DFT results

BaCu5AuP2 [P4/mmm, tetragonal] by r²SCAN => absorptive part ε_2 of the interband dielectric function averaged from 800 to 2500 nm 15
Y2Rh3Ir3B4 [P2/m, monoclinic] by r²SCAN => absorptive part ε_2 of the interband dielectric function averaged from 800 to 2500 nm 29
PdAg4Sn [C2/m, monoclinic] by r²SCAN => absorptive part ε_2 of the interband dielectric function averaged from 800 to 2500 nm 36
LuAgPb [P-62m] by r²SCAN => absorptive part ε_2 of the interband dielectric function averaged from 800 to 2500 nm 23